First-principles data

NaHoS₂(0001)/GaAs(111)A heterointerface, lattice match 3 by r2SCAN+rVV10 with HSE06 band edges (remark: 4f levels left out) → valence offset (film less substrate) -2.12 eV, conduction offset (film less substrate) -0.316 eV
tetragonal ZrO₂(100)/AlAsO₄(011̄2) heterointerface by r2SCAN+rVV10 with HSE06 band edges → valence offset (film less substrate) 0.845 eV, conduction offset (film less substrate) 0.306 eV